| Formula | Space group | Case | Method | Remark | E<sub>strained</sub> − E<sub>unstrained</sub> [meV per atom] |
|---|---|---|---|---|---|
| Cd<sub>3</sub>In<sub>2</sub>SiO<sub>8</sub> | Cm | ε<sub>biax</sub> = +2% in the (100) plane, all other strains zero | DFT (PBE) | doubtful | 7.009 |